Computed values

Ru at the In position in bixbyite In₂O₃ (charge +2, spin 3/2, on the In site with 6 O at a mean 2.18 Å, about S6 symmetry, nucleus: In with 6 O at 2.10 to 2.33 Å, 3.36 Å from the atom with the most spin, mean of 6 alike) was studied in DD-PBE0 on HSE06 geometries (remark: the sign means little, as η is near 1), where its quadrupolar coupling constant C_Q of ¹¹⁵In equals 175 MHz.